formula & symmetry & case & functional & remark & result \\
\hline
amorphous In-Ga mixed oxide with a molar In-to-Ga ratio of 3:1 & - & O atom (neighbours In at 2.12 Å (which has 6 O), In at 2.17 Å (5 O), In at 2.26 Å (6 O), In at 2.27 Å (5 O); 2.76 Å from the defect) at an O vacancy (charge +2; the missing O was bonded to 2 In and 1 Ga; nearest metals In at 2.4 Å, In at 2.5 Å, Ga at 3.0 Å, In at 3.2 Å and Ga at 3.4 Å), broadening = 1 eV, energy calibrated to expt. ZnO peak & r2SCAN with half a core hole & such values missed their lab check; a learned potential made the glass & oxygen K-edge XAS onset (0.25 Mb cross-section threshold) 531.19 eV; center of mass of the O K-edge XAS spectrum between 528 and 548 eV 538.30 eV; O K-edge XAS peak position (1st of 2 peaks) 533.2 eV; O K-edge NEXAFS peak energy (2nd peak out of 2) 539.3 eV \\
a-InGaZnO4 (cooling rate 270 K/ps) & - & O atom (bonded to 2 Ga and 1 Zn; to 2 Ga and 2 Zn without the defect; 3.58 Å from the defect) at an O vacancy (charge +2; the missing O was bonded to 1 In, 1 Ga and 1 Zn; nearest metals Zn at 2.1 Å, In at 2.5 Å, Ga at 3.0 Å, Ga at 3.1 Å and Ga at 3.5 Å) & r2SCAN & such values missed their lab check; a learned potential made the glass & oxygen-17 quadrupolar coupling C_Q -3.17 MHz; quadrupolar asymmetry parameter ηQ 0.85 \\
the product complex of the gas-phase abstraction InCl3 + SiH3 → InCl2 + SiH3Cl & - & doublet & ωB97M-V//ωB97X-D3(BJ) & not checked against measurements & ΔH_298 with respect to the isolated reactants -130.1 kJ/mol \\
gaseous YHEt2 & - & name: diethylhydridoyttrium & binary-encounter-Bethe (BEB) theory on Hartree-Fock orbitals with an ωB97M-V threshold & not checked against measurements; Hartree-Fock's electronic state may differ from DFT's & Maxwell-averaged electron ionisation rate coefficient ⟨σv⟩ at Te = 2 eV 1.1e-15 m³/s; Maxwell-averaged electron ionisation rate coefficient ⟨σv⟩ at Te = 3 eV 6.3e-15 m³/s; Maxwell-averaged electron ionisation rate coefficient ⟨σv⟩ at Te = 5 eV 3.2e-14 m³/s; Maxwell-averaged electron ionisation rate coefficient ⟨σv⟩ at Te = 10 eV 1.4e-13 m³/s \\
bulk Ru crystal & P63/mmc & etch reaction Ru(s) + 2 HCl(g) + 2 CO(g) → RuCl2(CO)2(g) + H2(g) & RPBE//r2SCAN+rVV10 & only r2SCAN+rVV10 has a lab check's verdict & overall reaction energy per removed atom -0.87 eV \\
gas-phase reaction Al(hfac)(CH3)2 → Al(CH3)2 + hfac & - & hfac: hexafluoroacetylacetonate & a collision-limit estimate on r2SCAN-D4//PBE0-D3(BJ) with Lindemann falloff & not checked against measurements & log10 of the upper limit to the rate constant in s⁻¹ at 300 °C in 100 Pa of N2 -31.0 \\
Σ3 (111)[1-10] symmetric tilt grain boundary in rock-salt TaC & - & - & r2SCAN + Landauer transport & this method missed its lab check on pure metals' clean boundaries; may not be converged & AR 0.813 fΩ m²; average probability of electron reflection 48.1 %; Landauer conductance per unit area 0.5920 ×10¹⁵ S/m² \\
(30-34) symmetric tilt grain boundary about the [1-210] axis in hcp Ti & - & - & LDA + Landauer transport & the same calculation in r2SCAN missed its lab check; its magnetic state is unsure & AR 2.45 fΩ m²; average probability of electron reflection 61.8 %; Landauer conductance per unit area 0.2519 ×10¹⁵ S/m² \\
α-quartz silica & P3_221 & copper interstitial (Cu_i), charge +2, spin 1/2, about C1 symmetry, nucleus: O with 2 Si at 1.65 to 1.67 Å and 1 Cu at 2.23 Å, 2.23 Å from the atom with the most spin & r2SCAN on HSE06 geometries & in a test radical the isotropic part was over 25% off the all-electron value & a_iso(¹⁷O) -26.0 MHz; oxygen-17 anisotropic hyperfine constant b, defined by A∥ = a + 2b -9.22 MHz \\
FeSi-type ruthenium monosilicide & P2_13 & chlorine interstitial (Cl_i), chemical potentials referenced to the elemental phases & rev-vdW-DF2 with HSE06 band edges & an unsure finite-size correction; a lower state may be missing; not checked against measurements & midgap formation energy 6.89 eV; most stable charge state with the Fermi level at midgap 1 e \\
zinc-blende Si0.5Ge0.5 & - & complex of a missing silicon atom and the hydrogen interstitial (V_Si–H_i), ordered alloy, q = 0, point group Cs & PBEsol at r2SCAN's lattice & - & bond length r(H–Ge) at the defect centre (64-site cell, one-point Brillouin-zone sampling) 1.565 Å \\
a-In–Ga–Zn–O with cation ratio In:Ga:Zn = 3:1:1 & - & Zn atom (neighbours O at 1.88, 1.96 and 1.97 Å; H at 1.68 Å; nearest metal Zn at 2.88 Å; 1.68 Å from the defect) at an O vacancy holding two H (charge 0; as two H on metals; the missing O was bonded to 3 In; nearest metals In at 2.0 Å, In at 2.2 Å, In at 2.5 Å, Zn at 2.6 Å and In at 3.6 Å) & LAK on r2SCAN geometries & such values missed their lab check; a learned potential made the glass & ⁶⁷Zn quadrupole coupling C_Q (eQV_zz/h) 15.7 MHz; quadrupolar asymmetry parameter ηQ 0.61 \\
a-In–Ga–Zn–O with cation ratio In:Ga:Zn = 4:2:3 & - & Ga atom (bonded to 5 O; 2.76 Å from the defect) at interstitial H (charge +1; as a hydroxyl; nearest metals Ga at 2.4 Å, In at 2.7 Å, Ga at 2.8 Å, In at 2.8 Å and In at 2.8 Å) & r2SCAN & not checked against measurements; a learned potential made the glass; without the cell's charged background, about 0.2 eV higher per unit of positive charge; with the core hole its sign may differ & Ga 1s binding energy shift in the initial-state approximation, relative to the Ga mean in the pristine film 0.19 eV; Ga 1s binding energy shift in the initial-state approximation, relative to the same atom without the defect 0.20 eV \\
gas-phase reaction Al(N(CH3)2)2(dmap) → Al(CH3N(CH3)CH2CH(CH2)O)(N(CH3)2) + HN(CH3)2 & - & dmap: 1-dimethylamino-2-propoxide & rev-vdW-DF2//PBE0-D3(BJ) & the same calculation in ωB97M-V missed its lab check on main-group barriers & ΔH‡ at 298 K for one step 198.9 kJ/mol \\
insertion TaCl5(g) + SiCl2(g) → Ta(SiCl3)Cl4(g) & - & - & PW6B95-D3(BJ)//ωB97X-D3(BJ) & the same calculation in ωB97M-V missed its lab check on transition metals' reaction enthalpies & reaction enthalpy ΔHr (298 K) -116.5 kJ/mol \\
interstitial C at the coincidence interface of tetragonal MoSi2(110) with Ti(0001) & - & areal solute density 1/0.71 nm⁻², commensurate 4:9 surface cells, θ = 0.1°, ε(Ti) = 2.8%, 2.5% & r2SCAN & not checked against measurements; an idealized interface, with no sites tried inside the Ti; the conductor would break within itself first & free-surface segregation energy from an interstitial site in bulk MoSi2 (negative if bound) (solute on the Ti fracture surface) -5.33 eV \\
amorphous In-Ga-Zn oxide (In:Ga:Zn = 2:1:2) & - & In atom (bonded to 5 O; 3.31 Å from the defect) at interstitial H (charge -1; as H on metal; nearest metals Zn at 1.8 Å, In at 1.9 Å, Zn at 2.4 Å, In at 3.3 Å and Zn at 3.4 Å) & r2SCAN & not checked against measurements; a learned potential made the glass; usually not the lowest form at this charge; without the cell's charged background, about 0.2 eV higher per unit of positive charge; with the core hole its sign may differ & In 1s binding energy shift in the initial-state approximation, relative to the In mean in the pristine film 0.17 eV; In 1s binding energy shift in the initial-state approximation, relative to the same atom without the defect -0.04 eV \\
OSG (SiCOH) with two methyl groups per three Si atoms (modeled as Si27C18O45H54) & - & reaction Si-O + HCl → Si-Cl + H-O of one molecule with one Si-O bond, site selected for a low-energy activated complex, Si–O distance 1.63 Å, first shell of 3 O and 1 C for the attacked Si and 2 Si for the leaving O, Si–O–Si = 140° & transition-state theory on r2SCAN+rVV10 & not checked against measurements; the glass is a bond-switching model; rough, as the saddle's unstable mode wasn't resolved; no tunnelling or back reaction & log10 of the frequency factor in s⁻¹ at 25 °C, zero-point term included 10.4; intrinsic rate constant at 400 °C with the molecule in place at the bond (log10 of the value in s⁻¹) 2.0; log10 of the reaction rate per bond in s⁻¹ at 400 °C, in equilibrium with the gas at 1 bar -2.0; log10 of the frequency factor in s⁻¹ at 400 °C, zero-point term included 11.0; intrinsic rate constant at 900 °C with the molecule in place at the bond (log10 of the value in s⁻¹) 6.0; log10 of the reaction rate per bond in s⁻¹ at 900 °C, in equilibrium with the gas at 1 bar 1.1 \\
gas-phase dissociative ionization e⁻ + IrMeF → IrMe + F⁺ + 2 e⁻ & - & - & ωB97M-V//ωB97X-D3(BJ) & not checked against measurements; a ground state's spin is unsure & thermochemical reaction threshold ΔE(0 K) 21.51 eV \\
SiO2 on Si(001) under 1.5% biaxial tension & - & Si atom (bonded to 3 Si at 2.31 to 2.40 Å; 0.0 Å from the defect's centre; 0.7 Å into the Si from the interface) at a Si dangling bond (backed by three Si, a centre of the Pb family) (charge -1; 0.7 Å into the Si from the interface) in a stack & r2SCAN ΔSCF on HSE06 geometries & atoms' shifts narrowly missed their lab check; one small model of the interface; the frozen core made Si's shifts 12% too large in test molecules & Si 2p binding energy shift with respect to the same atom without the defect -1.56 eV \\
RuAl(110) / TaN(0001) (WC type, Ta-terminated) coincidence interface containing interstitial O & - & area per solute 1.51 nm², supercell with 6:10 surface cells, rotation angle 24.7°, in-plane strains in TaN of 1.6% and -0.5% & RPBE & the same calculation in r2SCAN missed its lab check; an idealized interface, with no sites tried inside the TaN; the conductor would break within itself first & Δ(2γ_int) per solute atom in the Rice-Wang model, solute on the RuAl fracture surface (negative = embrittling) -0.78 eV \\
gaseous GaMe3(OH2) & - & name: aquatrimethylgallium & B2GP-PLYP-D3(BJ)//ωB97X-D3(BJ) & not checked against measurements & first vertical ionization energy 9.04 eV; adiabatic ionization energy 7.85 eV \\
fcc iridium & - & complex of a substitutional vanadium atom and a vacancy, ground-state configuration along the migration path & PBEsol & a rival form or path lies close; this method missed its lab check & lowest principal value of the force dipole tensor (positive when it dilates the crystal) -16.6 eV; median of the three elastic dipole tensor eigenvalues (positive when the crystal tends to expand) -16.6 eV; highest principal component of the elastic dipole tensor, P_max (positive for expansion of the host) -15.8 eV \\
bare (0001)-oriented β-Si3N4 surface & - & adsorbed product of the step Hf(NEtMe)4 → Hf(NEtMe)3* + NEtMe*, surface concentration Γ = 0.67 nm⁻² & r2SCAN on r2SCAN+rVV10 geometries & the surface is metastable, as it has a lower form; the product may have lower forms & vacuum level (VL) shift due to the adsorbate, referenced to the adsorbate-free surface -2.16 eV \\